{"formula": "gamma-AlTi", "xc": "DFT-PBEsol", "area-weighted mean surface energy from the Wulff construction [J m⁻²]": 1.958, "flatness of the equilibrium crystal habit": 1, "elongation ratio of the Wulff shape": 1.18, "Wulff shape sphericity Ψ": 0.94, "energy of formation for a particle 5 nanometres in size [eV per atom]": -0.159}
{"formula": "Co₂YGe₂", "sg": "I4/mmm, No. 139", "case": "(105) surface plane, non-spin-polarized", "xc": "DFT-r2SCAN", "γ_surf [J m⁻²]": 1.57}
{"formula": "Mo₅Ta₆Ti", "sg": "Cmmm, No. 65", "case": "(010) surface plane", "xc": "DFT-r2SCAN", "r2SCAN-calculated hydrogen adsorption energy ΔE_H [eV]": -1.12}
{"formula": "ZrAg₂Cs₂Te₄", "sg": "C222, No. 21", "xc": "DD-RSH-CAM with spin-orbit coupling", "calculated excess of the smallest direct bandgap over the fundamental bandgap at the DD-RSH-CAM level [eV]": 0.37}
{"formula": "PbInTe2", "sg": "R-3m", "case": "(10-11) surface", "xc": "r²SCAN+rVV10", "γ_surf [J m⁻²]": 0.38}
{"formula": "Fe₄TmGe₂", "sg": "P4₂/mnm, No. 136", "xc": "DFT-r2SCAN", "remark": "4f moments left out", "largest atomic magnetic moment [μB]": 2.67, "saturation magnetisation μ_0M_s [T]": 1.10, "magnitude of the spin polarization at the Fermi level [%]": 33, "magnetic energy difference ΔE = E_other − EFM (lowest-energy other order) [meV per magnetic atom]": 38}
{"formula": "TaTiCrO₆", "sg": "P4₂nm, No. 102", "case": "neutral O vacancy defect (VO)", "xc": "r²SCAN+U", "change in total cell magnetization due to one vacancy [μB]": 0.00}
{"formula": "SrAl2O4", "sg": "C2", "xc": "DFT-r2SCAN", "remark": "without LO-TO splitting", "highest phonon wavenumber at q = 0 (without LO–TO splitting) [cm-1]": 923}
{"formula": "SbN₉", "sg": "P1̄, No. 2", "case": "(010) surface plane", "xc": "r²SCAN+rVV10", "γ_surf [J m⁻²]": 0.15}
{"formula": "CaWF6", "sg": "R-3m", "xc": "DFT-HSE06", "formation energy from the elements [eV per atom]": -3.13}
{"formula": "AlZn₂AsS₂", "sg": "P3m1, No. 156", "xc": "DFT-r2SCAN", "mean atomic volume [Å^3/atom]": 20.7}
{"formula": "LaAsS", "sg": "Pnma", "xc": "r²SCAN+rVV10", "mean atomic volume [Å^3/atom]": 23.9}
{"formula": "B31 NiSi", "case": "(111) surface plane", "xc": "DFT-r2SCAN", "non-dissociative H₂ adsorption energy with the r2SCAN functional [eV]": -0.65}
{"formula": "FeSc₂Si₂", "sg": "C2/m, No. 12", "xc": "DFT-r2SCAN", "mean atomic volume [Å^3/atom]": 16.4}
{"formula": "PdGeS", "sg": "Pca2₁, No. 29", "case": "(010) surface plane", "xc": "RPBE", "O adsorption energy (RPBE) [eV]": 1.759, "adsorption energy of OOH calculated with the RPBE functional [eV]": 4.61, "RPBE adsorption energy of O relative to that of OOH [eV]": -2.85}
{"formula": "scheelite-type W₂NdNaO₈", "sg": "I4̄, No. 82", "xc": "DFT-HSE06", "D_calc [g cm⁻³]": 6.77, "energy above the lowest-energy combination of other phases [meV per atom]": -18}
{"formula": "Au₂Pd₇Ta₃", "sg": "I4/mmm, No. 139", "case": "(118) surface plane", "xc": "DFT-r2SCAN", "γ_surf [J m⁻²]": 1.99}
{"formula": "Ir₂Ti", "sg": "Cmmm, No. 65", "xc": "DFT-r2SCAN", "net magnetic moment μ [Bohr magnetons per atom]": 0.00}
{"formula": "AlAgTe₂", "sg": "I4̄2d, No. 122", "case": "neutral Ag vacancy defect (VAg), in the silver-rich limit", "xc": "DFT-r2SCAN", "formation energy [eV]": 0.67}
{"formula": "NiAs-type NiBi", "sg": "P63/mmc", "case": "(10-11) surface, no spin", "xc": "DFT-r2SCAN", "γ_surf [J m⁻²]": 0.83}
{"formula": "ordered Mg₀.₇₅Cd₀.₂₅O", "sg": "Pmn2₁, No. 31", "xc": "DFT-HSE06", "calculated bandgap [eV]": 3.74}
{"formula": "Co₅Fe₆Mn", "sg": "Cmmm, No. 65", "case": "double counting: fixed, kelvin: 600", "xc": "r²SCAN+DMFT at 600 K with a fixed double counting", "magnetic-ion PDOS normalized to the total DOS at the poorer DMFT gap edge (0 when the gap is absent or determined by a wide band) [%]": 0.00}
{"formula": "Ba2Ta2O7", "sg": "Cmcm", "xc": "DFT-HSE06", "calculated smallest valence-to-conduction band separation at the same k-point [eV]": 4.50, "calculated Eg^SOC [eV]": 4.44, "D_calc [g cm⁻³]": 7.61, "energy above the lowest-energy combination of other phases [meV per atom]": 5}
{"formula": "Ni₃La₃Si₇", "sg": "Amm2, No. 38", "case": "(115) surface plane", "xc": "DFT-r2SCAN", "remark": "on the first side of (115), N next to La, H to Si", "r2SCAN dissociative adsorption energy of NH₃ (adjacent fragments) [eV]": -0.92}
{"formula": "NiAs-type PtSb", "sg": "P63/mmc", "case": "neutral Pt vacancy", "xc": "r²SCAN with the RPA's correction", "V_Pt formation energy (RPA-corrected) [eV]": 0.79}
{"formula": "MgAs₄", "sg": "P4₁2₁2, No. 92", "xc": "DFT-r2SCAN", "ion-clamped dielectric constant (r²SCAN)": 11.38}
{"formula": "Pt₂Tl₂O₇ pyrochlore", "case": "(211) surface plane", "xc": "DFT-r2SCAN", "remark": "may be polar", "γ_surf [J m⁻²]": 1.83}
{"formula": "Hg12Cd11CrO24", "sg": "C2/m", "case": "(010) surface", "xc": "DFT-r2SCAN", "γ_surf [J m⁻²]": 0.58}
{"formula": "Zn₇AgSr₂", "sg": "P4̄m2, No. 115", "xc": "r²SCAN+rVV10", "net magnetic moment μ [Bohr magnetons per atom]": 0.00}
{"formula": "GaScO₃", "sg": "C2/m, No. 12", "case": "(100) surface plane", "xc": "r²SCAN+rVV10", "ionization potential (semilocal DFT) [eV]": 6.70, "electron affinity at the semilocal level [eV]": 2.52}
{"formula": "GaInSe₃", "sg": "P6₁, No. 169", "xc": "DFT-HSE06", "calculated bandgap [eV]": 2.33}
{"formula": "AlNb₃C₂", "sg": "P6₃/mmc, No. 194", "case": "(101̄2) surface plane", "xc": "DFT-r2SCAN", "work function Φ [eV]": 3.54}